{"formula": "Mg₄RhCu₃", "sg": "P4/mmm, No. 123", "xc": "DFT (PBEsol)", "electronic density of states near the Fermi level (within about 0.4 eV) [states/eV per atom]": 0.396}
{"formula": "ScGe₂BiSe₅", "sg": "P3m1, No. 156", "xc": "rVV10", "electronic density of states near the Fermi level (within about 0.4 eV) [states/eV per atom]": 0.256}
{"formula": "Hf₃InN₂", "sg": "P6₃/mmc, No. 194", "case": "Cd_{In}, 1 in 6", "xc": "hybrid DFT (HSE06)", "electronic density of states near the Fermi level (within about 0.4 eV) [states/eV per atom]": 0.377}
{"formula": "B1 InAs", "xc": "r2SCAN+D3(BJ)", "electronic density of states near the Fermi level (within about 0.4 eV) [states/eV per atom]": 0.495}
{"formula": "Ba₂IrCuS₄O₂", "sg": "C2/m, No. 12", "xc": "DFT (PBEsol)", "remark": "doubtful", "electronic density of states near the Fermi level (within about 0.4 eV) [states/eV per atom]": 0.684}
{"formula": "Co4AgSe8", "sg": "F-43m", "xc": "DFT (PBEsol)", "electronic density of states near the Fermi level (within about 0.4 eV) [states/eV per atom]": 0.572, "Hill-averaged shear modulus GH [GPa]": 14.90, "E_Hill [GPa]": 41.62, "stiffness matrix element C11 [GPa]": 83.19, "stiffness matrix element C12 [GPa]": 59.21, "stiffness matrix element C44 [GPa]": 17.23}
{"formula": "Mo₂Re₂S₇Se", "sg": "Pm, No. 6", "case": "Va_{Mo}× (next to 5 S and 1 Se), 24-atom cell", "xc": "BEEF-vdW", "electronic density of states near the Fermi level (within about 0.4 eV) [states/eV per atom]": 0.503}
{"formula": "BaLa₈Ir₄", "sg": "P1̄, No. 2", "case": "Va_{Ir}× (site 1 of 2), 26-atom cell", "xc": "HISS", "electronic density of states near the Fermi level (within about 0.4 eV) [states/eV per atom]": 0.832}
{"formula": "Cu7Zn2", "sg": "P-62m", "case": "neutral Cu vacancy (11-fold site), 27-atom cell", "xc": "optPBE-vdW", "electronic density of states near the Fermi level (within about 0.4 eV) [states/eV per atom]": 0.294}
{"formula": "Cu3FeSe4", "sg": "P-43m", "case": "Al substituting for Fe, 1 in 4", "xc": "DFT (PBEsol)", "electronic density of states near the Fermi level (within about 0.4 eV) [states/eV per atom]": 0.481, "degree of spin polarisation around EF [%]": 42.70, "total spin magnetic moment of the cell [μB]": 7.023, "max. atomic spin moment ms [μB]": 2.397}
{"formula": "HfTa₂TiO₈", "sg": "Cm, No. 8", "case": "Va_{Ta}× (site 1 of 2), 36-atom cell", "xc": "optB88-vdW", "electronic density of states near the Fermi level (within about 0.4 eV) [states/eV per atom]": 0.155}
{"formula": "Hf₃Zr₅N₈", "sg": "P1̄, No. 2", "case": "C_{N} (site 2 of 4), 1 in 16", "xc": "DFT (PBEsol)", "electronic density of states near the Fermi level (within about 0.4 eV) [states/eV per atom]": 0.298}
{"formula": "Cr5S8", "sg": "C2/m", "case": "neutral Cr vacancy (site 3 of 3), 26-atom cell", "xc": "DFT (PBEsol)", "remark": "not the ground state", "electronic density of states near the Fermi level (within about 0.4 eV) [states/eV per atom]": 0.520, "degree of spin polarisation around EF [%]": 38.33, "total spin magnetic moment of the cell [μB]": 18.54, "max. atomic spin moment ms [μB]": 2.344}
{"formula": "LaPt₄Pd", "sg": "P6̄m2, No. 187", "case": "In_{Pd}, 1 in 6", "xc": "r2SCAN+SOC", "electronic density of states near the Fermi level (within about 0.4 eV) [states/eV per atom]": 0.639}
{"formula": "Ni₂AlO₄", "sg": "I4₁/amd, No. 141", "xc": "r2SCAN+rVV10", "electronic density of states near the Fermi level (within about 0.4 eV) [states/eV per atom]": 0.426, "degree of spin polarisation around EF [%]": 91.46, "max. atomic spin moment ms [μB]": 1.370}
{"formula": "MnFe2Ni2", "sg": "P4/mmm", "xc": "DFT (PBEsol)", "remark": "doubtful: it relaxed to a cell whose proportions differ from the given one's by over 8%", "electronic density of states near the Fermi level (within about 0.4 eV) [states/eV per atom]": 1.111, "degree of spin polarisation around EF [%]": 3.72, "max. atomic spin moment ms [μB]": 2.505}
{"formula": "RuWO₅", "sg": "Amm2, No. 38", "case": "N_{O} (next to 1 Ru and 2 W), under -0.75% of biaxial strain in the (100) plane (on the ordered crystal's own axes), 20% N", "xc": "OFR2", "electronic density of states near the Fermi level (within about 0.4 eV) [states/eV per atom]": 0.452}
{"formula": "HfZrSeTe₃", "sg": "Cm, No. 8", "case": "I_{Te} (site 2 of 3), 1 in 18", "xc": "rVV10", "electronic density of states near the Fermi level (within about 0.4 eV) [states/eV per atom]": 0.314}
{"formula": "Ba₂Al₄Si₃Ge", "sg": "C222, No. 21", "xc": "rev-vdW-DF2", "electronic density of states near the Fermi level (within about 0.4 eV) [states/eV per atom]": 0.333}
{"formula": "Ca₃Ru₄Ge₄", "sg": "I4̄3m, No. 217", "case": "Ge_{Ca}×, 44-atom cell", "xc": "DFT (PBEsol)", "electronic density of states near the Fermi level (within about 0.4 eV) [states/eV per atom]": 0.541}
{"formula": "Zr₂CoPt", "sg": "Pmc2₁, No. 26", "xc": "DFT (PBEsol)", "electronic density of states near the Fermi level (within about 0.4 eV) [states/eV per atom]": 0.786, "Hill-averaged shear modulus GH [GPa]": 42.73, "E_Hill [GPa]": 118.1, "VRH Poisson's ratio": 0.382, "aggregate compressional wave velocity VP [km/s]": 4.617, "transverse acoustic velocity vT in polycrystalline form [km/s]": 2.019}
{"formula": "La₂Co₃Ir", "sg": "R3̄m, No. 166", "xc": "DFT (r2SCAN)", "electronic density of states near the Fermi level (within about 0.4 eV) [states/eV per atom]": 1.256, "Γ-point frequency of the computational cell's topmost phonon branch [cm-1]": 207.6}
{"formula": "Zr₂MoB₆", "sg": "P6/mmm, No. 191", "case": "Va_{B}×, 27-atom cell", "xc": "DFT (PBEsol)", "electronic density of states near the Fermi level (within about 0.4 eV) [states/eV per atom]": 0.290}
{"formula": "antiperovskite La₃InN", "sg": "Pm3̄m, No. 221", "case": "Va_{La}×, 40-atom cell", "xc": "DFT (PBEsol)", "electronic density of states near the Fermi level (within about 0.4 eV) [states/eV per atom]": 0.622}